DFT results

| Crystal | System | Method | Remark | Result |
|---|---|---|---|---|
| SnHgSe2 | sheet, two layers, parallel, Se over Sn | rVV10 | doubtful: the gap is so narrow that the bands may be crossed or inverted | computed direct band gap 0.247 eV |
| In2SeS | sheet, two layers, parallel, S over a hollow | HSE06@PBE | - | computed direct band gap 1.907 eV |
| SrH<sub>2</sub>S<sub>2</sub> | two-dimensional (2D) nanosheet | HSE06+D3 | - | computed direct band gap 4.916 eV |
| SnZnS2 | sheet | r²SCAN | - | computed direct band gap 1.439 eV |
| ZnSnO3 | sheet, two layers, turned 180°, O over a deeper O | HSE12s | - | computed direct band gap 0.446 eV |
| Ga<sub>2</sub>Mg<sub>2</sub>S<sub>5</sub> | two-dimensional (2D) nanosheet | rVV10 | - | computed direct band gap 1.207 eV |
| germanium phosphide | two-dimensional (2D) nanosheet | HISS | - | computed direct band gap 3.309 eV |
| LaFI<sub>2</sub> | two-dimensional (2D) nanosheet, two monolayers stacked with a 180° twist, iodine above fluorine | HSE12 | - | computed direct band gap 4.124 eV |
| silicon disulfide | two-dimensional (2D) nanosheet, two monolayers stacked with a 180° twist, sulfur above deeper-lying sulfur | HSE12s | - | computed direct band gap 2.903 eV |
| ordered AgBr<sub>0.5</sub>I<sub>0.5</sub> | two-dimensional (2D) nanosheet, two monolayers stacked with a 180° twist, iodine above bromine | HSE06@PBE | - | computed direct band gap 2.271 eV |
| Bi<sub>2</sub>Pb<sub>2</sub>S<sub>5</sub> | two-dimensional (2D) nanosheet, two monolayers stacked with a 180° twist, sulfur above deeper-lying sulfur | sX-LDA | - | computed direct band gap 0.976 eV |
| CdBr2 | sheet, two layers, turned 180°, Br over Br | HSE06@PBE | - | computed direct band gap 4.240 eV |
| boron monoselenide | two-dimensional (2D) nanosheet, two monolayers stacked with a 180° twist, selenium above boron | HSE06+D3 | - | computed direct band gap 4.001 eV; adhesion energy between the two layers 0.217 J m-2 |
| Sb<sub>2</sub>S<sub>2</sub>Te | two-dimensional (2D) nanosheet | HSE12s | - | computed direct band gap 1.594 eV |
| In<sub>2</sub>Ca<sub>2</sub>S<sub>5</sub> | two-dimensional (2D) nanosheet | HSE06+D3 | - | computed direct band gap 1.964 eV |
| nickel dioxide | two-dimensional (2D) nanosheet | HISS | - | computed direct band gap 3.891 eV |
| PbAt<sub>2</sub> | two-dimensional (2D) nanosheet, bilayer, one layer rotated by 180°, At directly above At | HSE | - | computed direct band gap 2.739 eV |
| VSe<sub>2</sub>H | two-dimensional (2D) nanosheet | TASK | - | computed direct band gap 2.145 eV |
| Sb<sub>2</sub>SSe<sub>2</sub> | two-dimensional (2D) nanosheet, 2L, parallel orientation, Se eclipsing Se | MGGAC | - | computed direct band gap 0.923 eV |
| silicon phosphide | two-dimensional (2D) nanosheet | r2SCAN+D3(BJ) | - | computed direct band gap 2.539 eV |
| LuOBr | sheet, two layers, parallel, Br over Lu | HISS+SOC | - | computed direct band gap 5.546 eV |